Task: estimate the r2SCAN+rVV10 result for the tetragonal CuAlS<sub>2</sub>(101)/α-SrTa<sub>2</sub>O<sub>6</sub>(100) interface.
Answer: interfacial work of separation 1.40 J/m2, shortest interatomic distance across the interface 1.77 Å and interface dipole potential 2.18 eV

Task: estimate the r2SCAN+rVV10 result for the tetragonal LaOF(101)/hexagonal Co(10-10) interface (remark: this method missed its lab check).
Answer: out-of-plane high-frequency dielectric constant of the film 3.42

Task: estimate the a dielectric-dependent hybrid+SOC result for the junction between Pb<sub>0.5</sub>Sr<sub>0.5</sub>HfO<sub>3</sub> and KTaO<sub>3</sub> (substrate: KNbO<sub>3</sub>(001)).
Answer: VBO (Pb0.5Sr0.5HfO3 − KTaO3) 0.956 eV, calculated band gap of Pb0.5Sr0.5HfO3 3.891 eV and calculated band gap of KTaO<sub>3</sub> 3.755 eV

Q: What does HSE06 with r2SCAN's spin-orbit shift give for the WSi<sub>2</sub>N<sub>4</sub>/MoTeSe vdW heterojunction?
A: The calculated band gap of MoTeSe is 1.592 eV and the calculated band gap of WSi<sub>2</sub>N<sub>4</sub> is 2.730 eV.

Task: estimate the r2SCAN with HSE06 band edges result for largely disordered Tl3Ni on amorphous ZrO2 (remark: a learned potential made the glass; doubtful).
Answer: E<sub>F</sub> − E<sub>v</sub> at the interface 4.038 eV

Q: What does r2SCAN+rVV10 give for the hexagonal CaIn<sub>2</sub>P<sub>2</sub>(10-10)/tetragonal InGaAs<sub>2</sub>(100) [zincblende (110)] interface?
A: The interfacial work of separation is 0.75 J/m2, the shortest interatomic distance across the interface is 2.54 Å and the interface dipole potential is -0.88 eV.

Q: What does r2SCAN+rVV10 give for the SiO<sub>2</sub>(100) [P4<sub>1</sub>2<sub>1</sub>2]/fcc Rh(111) interface (remark: this method missed its lab check)?
A: The out-of-plane high-frequency dielectric constant of the film is 2.27.

Task: estimate the r2SCAN+rVV10 result for an Au(001) coating on B-terminated NbB<sub>2</sub>(0001).
Answer: interfacial work of separation 2.51 J/m2, work of adhesion (capped at twice the metal surface energy) 2.51 J/m2 and metal–substrate distance 2.04 Å

Task: estimate the dielectric-dependent PBE0 result for the a-Hf<sub>2</sub>Nb<sub>2</sub>O<sub>9</sub>/Si<sub>3</sub>Ge interface (remark: a learned potential made the glass; this method failed its lab check).
Answer: calculated gate dielectric bandgap 5.485 eV

Task: estimate the r2SCAN meta-GGA result for a film of ScPd on GaN(000-1).
Answer: interfacial energy γ 0.35 J/m2

Q: What does r2SCAN+rVV10 give for the hexagonal AuSn(0001)/rhombohedral InGaZnO<sub>4</sub>(11-20) interface?
A: The shortest interatomic distance across the interface is 2.13 Å.

Task: estimate the r2SCAN+rVV10 with HSE06 band edges result for the orthorhombic TcP<sub>3</sub>(100)/cubic AlAs(111)A interface.
Answer: VBO (TcP<sub>3</sub> − AlAs) 0.34 eV and CBO (TcP<sub>3</sub> − AlAs) -0.69 eV

Q: What does r2SCAN with hybrid band edges give for the a-Si<sub>0.7</sub>Ge<sub>0.3</sub>O<sub>2</sub>/4H-SiC interface (remark: a learned potential made the glass)?
A: The VBO (4H-SiC − Si<sub>0.7</sub>Ge<sub>0.3</sub>O<sub>2</sub>) is 3.072 eV.

Q: What does r2SCAN with HSE06 band edges give for a film of Hf on SiGe(100)?
A: The E<sub>c</sub> − E<sub>F</sub> at the interface is 0.25 eV and the E<sub>F</sub> − E<sub>v</sub> at the interface is 0.78 eV.

Task: estimate the r2SCAN+rVV10 result for the cubic InAs(100)/chalcopyrite CuInTe<sub>2</sub>(001) interface, lattice match 2 (remark: not checked against measurements).
Answer: VBO (InAs − CuInTe<sub>2</sub>) -0.76 eV and CBO (InAs − CuInTe<sub>2</sub>) -1.02 eV

Task: estimate the r2SCAN+rVV10 result for the tetragonal InGaSb<sub>2</sub>(100) [zincblende (110)]/cubic ZrOS(110) interface.
Answer: interfacial work of separation 0.48 J/m2, shortest interatomic distance across the interface 2.48 Å and interface dipole potential -0.03 eV

Task: estimate the r2SCAN+rVV10 result for the tetragonal Ni<sub>3</sub>P(100)/tetragonal AlInAs<sub>2</sub>(100) [zincblende (110)] interface (remark: this method failed a lab check: work of separation).
Answer: interfacial work of separation 1.79 J/m2

Task: estimate the r2SCAN+rVV10 result for the rhombohedral BaTiO<sub>3</sub>(11-20)/orthorhombic KCuO<sub>2</sub>(110) interface.
Answer: interfacial work of separation 0.49 J/m2 and shortest interatomic distance across the interface 2.49 Å

Task: estimate the r2SCAN+rVV10 result for the rhombohedral Sb(01-15)/monoclinic V<sub>2</sub>O<sub>5</sub>(001) interface (remark: this method failed a lab check: work of separation).
Answer: interfacial work of separation 0.47 J/m2

Task: estimate the r2SCAN meta-GGA result for a film of V on BAs(001).
Answer: interfacial energy γ 0.56 J/m2

Q: What does r2SCAN+rVV10 give for the tetragonal Co<sub>2</sub>B(101)/orthorhombic BaTiO<sub>3</sub>(100) interface?
A: The shortest interatomic distance across the interface is 1.44 Å and the interface dipole potential is 0.07 eV.

Q: What does r2SCAN with HSE06 band edges give for crystalline Zr3MoN4 on amorphous HfO2 with 2 O/nm² between them (remark: a learned potential made the glass; doubtful)?
A: The E<sub>F</sub> − E<sub>v</sub> at the interface is 3.881 eV.

Q: What does r2SCAN+rVV10 give for Pm-3m TmAu(100) on I-42d ZnGeP2(100) (remark: this method failed a lab check: work of separation)?
A: The interfacial work of separation is 2.81 J/m2.

Task: estimate the r2SCAN+rVV10 with HSE06 band edges result for the tetragonal Nb<sub>5</sub>Si<sub>3</sub>(101)/orthorhombic Ta<sub>3</sub>N<sub>5</sub>(001) interface (remark: this method failed a lab check: a barrier's change between two metals on one substrate).
Answer: E<sub>c</sub> − E<sub>F</sub> at the interface 0.28 eV and E<sub>F</sub> − E<sub>v</sub> at the interface 1.96 eV

Q: What does r2SCAN+rVV10 give for Pnnm FeSe2(101) on P-4m2 AlInAs2(001) [zincblende (100)]?
A: The interfacial work of separation is 0.82 J/m2, the shortest interatomic distance across the interface is 2.55 Å and the interface dipole potential is 0.88 eV.

Task: estimate the r2SCAN+rVV10 with HSE06 band edges result for GaTe monolayer supported on W(100) (remark: the sheet didn't stay whole; this method failed a lab check: a barrier's change between two contacts, against spectra).
Answer: E<sub>c</sub> − E<sub>F</sub> at the interface 1.263 eV and E<sub>F</sub> − E<sub>v</sub> at the interface 0.86 eV

Task: estimate the r2SCAN meta-GGA result for a film of ZrVSi on c-BN(110).
Answer: interfacial energy γ 3.06 J/m2

Q: What does a dielectric-dependent hybrid+SOC give for β-AlGaO3/β-AlIn0.25Ga0.75O3 on β-Al0.5Ga1.5O3(010) (remark: this method failed a lab check: barrier for holes)?
A: The VBO (β-AlGaO<sub>3</sub> − β-AlIn<sub>0.25</sub>Ga<sub>0.75</sub>O<sub>3</sub>) is 0.057 eV.

Task: estimate the r2SCAN+rVV10 with HSE06 band edges result for the monoclinic MoO<sub>2</sub>(10-1)/α-SnWO<sub>4</sub>(010) interface (remark: this method failed a lab check: a barrier's change between two metals on one substrate).
Answer: E<sub>c</sub> − E<sub>F</sub> at the interface 0.37 eV and E<sub>F</sub> − E<sub>v</sub> at the interface 1.41 eV

Q: What does r2SCAN+rVV10 with HSE06 band edges give for the tetragonal AgAlS<sub>2</sub>(110)/cubic ZnS(110) interface (remark: this method missed its lab check)?
A: The VBO (AgAlS<sub>2</sub> − ZnS) is 0.25 eV and the CBO (AgAlS<sub>2</sub> − ZnS) is 0.04 eV.

Q: What does r2SCAN meta-GGA give for the a-Ga<sub>0.6</sub>Ti<sub>0.4</sub>O<sub>1.7</sub>/GaN interface (remark: a learned potential made the glass)?
A: The dielectric film density is 4.125 g/cm³ and the ε<sub>∞</sub> of the gate dielectric is 3.747.

Q: What does r2SCAN+rVV10 with HSE06 band edges give for the tetragonal SrO<sub>2</sub>(001)/cubic GaAs(100) interface?
A: The VBO (SrO<sub>2</sub> − GaAs) is -2.50 eV and the CBO (SrO<sub>2</sub> − GaAs) is 0.90 eV.